First-principles data

According to PBEsol, B19 TiAu in Pmma (under 10 GPa) has a longest Ti–X distance (X = first-shell neighbor) of 2.865 Å and a (V − V_0)/V_0 of -5.641 %.
According to PBEsol, tetragonal BaTiO₃ (-1.2% uniaxial deformation along [110]) (remark: doubtful) has a longest Ti–X distance (X = first-shell neighbor) of 2.219 Å.
According to r²SCAN, Ti₃Te₄ in C2/m (under 3 GPa) has a longest Ti–X distance (X = first-shell neighbor) of 3.405 Å and a (V − V_0)/V_0 of -4.372 %.
According to PBEsol, MnTiF₆ in P1̄ (under biaxial strain of -2% in the (010) plane) has a longest Ti–X distance (X = first-shell neighbor) of 1.876 Å and a relative change in the (010) interplanar spacing of -0.921 %.